Within DFT-HSE06, AuMo2C (P63/mmc) is found to have a formation enthalpy of 0.05 eV/atom.
Within TPSS, TiZr2Al (P4/mmm) is found to have an average DOS within approximately ±0.2 eV of the Fermi level of 1.091 states/eV per atom and a ⟨v_F⟩ of 3.189 10⁵ m/s.
Ba2SeH2 (I4/mmm) was studied in DFT-HSE06, where its lowest optical phonon frequency at Γ (imaginary shown as negative) equals 70.90 cm-1.
ZnTi2Ge3 (Amm2) ((100)-plane biaxial strain: +1%) was studied in DFT-HSE06, where its calculated VBM–CBM gap equals 0.00 eV.
LiGeSb (P63mc) was studied in MACE-MPA-0 (machine-learned potential) (remark: without LO-TO splitting), where its ω_max(Γ) equals 244 cm-1.
Within DFT-HSE06, CuRhMo2 (P4/mmm) (remark: doubtful: it includes the strain energy of another functional's geometry) is found to have a formation enthalpy of 0.13 eV/atom.
LuIr (P63/mmc) (-1.2% uniaxial strain along [0001]) was studied in DFT-PBEsol, where its average DOS within approximately ±0.2 eV of the Fermi level equals 0.956 states/eV per atom, its ⟨v_F⟩ equals 3.924 10⁵ m/s, its strain-induced change in total energy equals 0.816 meV per atom and its uniaxial stress (+ tensile, − compressive) equals -1.409 GPa.
Fe2Rb3CsO4 (Amm2) was studied in DFT-PBEsol (remark: without LO-TO splitting), where its ω_max(Γ) equals 761 cm-1.
B2AsSb (P-4m2) was studied in DFT-PBEsol, where its mean atomic volume equals 15.7 A^3/atom.
I8Br3Cl (P1) was studied in rVV10, where its ρ equals 4.591 g/cc, its mean nearest-neighbor separation equals 2.778 Å, its lattice parameter a equals 5.303 Å, its b lattice parameter equals 6.927 Å, its unit-cell edge length c equals 12.99 Å and its average distance d_avg from Br to the 2 nearest atoms equals 2.786 Å.
Within optB88-vdW, In4Se3S (R3m) is found to have a calculated VBM–CBM gap of 0.41 eV.
Within TASK, Al2CuPS2 (I-4m2) is found to have a reciprocal of the direction-averaged inverse hole effective mass of 0.914 m₀.
B4P3Sb (Amm2) (+1.5% uniaxial strain along [100], other dimensions held) was studied in GLLB-SC, where its calculated lowest direct bandgap equals 0.963 eV.
Within DFT-PBEsol, LaYNi2 (Pm) is found to have a mean atomic volume of 20.4 A^3/atom.
SnHfO4 (C2/m) was studied in DFT-r2SCAN, where its mean atomic volume equals 13.8 A^3/atom.
c-Zr3N4 (+2% biaxial (001) strain at constant perpendicular cell length) was studied in DFT-PBEsol, where its strain-induced change in total energy equals 14.00 meV per atom and its mean in-plane normal stress in the tension-positive convention equals 9.546 GPa.
Within DFT-PBEsol, PbGe7 (Pmm2) is found to have a formation enthalpy of 0.10 eV/atom.
Within optB86b-vdW, In3AlSb2As2 (R3m) (-2.4% biaxial strain in the (0001) plane) is found to have an average DOS within approximately ±0.2 eV of the Fermi level of 0.047 states/eV per atom.
ZnHg3MgTe5 (R3m) (under uniaxial strain of +2.4% in the [11-20] direction, other dimensions fixed) was studied in DFT-PBEsol, where its lowest optical phonon frequency at Γ (imaginary shown as negative) equals 17.42 cm-1.
Within DFT (LDA), Hf2ZrSe3Te3 (P31m) is found to have a mean atomic volume of 25.7 A^3/atom.
Na2HOBr (P21/m) was studied in r2SCAN+D3(BJ), where its highest Gamma-point phonon wavenumber of the calculated cell equals 3767 cm-1.
ZnCuAuPt (Pmmm) was studied in rMS-RPBEl, where its formation enthalpy equals -0.31 eV/atom.
Within DFT-r2SCAN, Y2MgSiO6 (R-3) is found to have a mean atomic volume of 10.3 A^3/atom.
Within HISS, Cu2BaSiS4 (I-42m) is found to have a calculated VBM–CBM gap of 2.87 eV.